DFT results

rhombohedral Na₂Ba₃Ca₅B₆N₁₂ (R3̄m) was studied in HSE06, where its heat of formation equals -1.05 eV atom⁻¹.